We ran hybrid DFT (HSE06) on a Na_Ti center (site 2 of 2) in D024 TiPd3 (1/12 substitution) and found that its energy of substitution is 1.4 eV.

We ran r2SCAN+rVV10 on a Li_Ga center in Ca2GaAl2 (#12) (1/6 substitution) and found that its energy of substitution is 1.3 eV.

When a Ga_Zn center (site 2 of 2) in BaPdZn2 (#160) (1/16 substitution) is calculated with DFT (PBEsol), the energy of substitution is -0.3 eV.

When a C_B center in LaNi4B (#191) (1/6 substitution) is calculated with hybrid DFT (HSE06), the energy of substitution is 1.2 eV.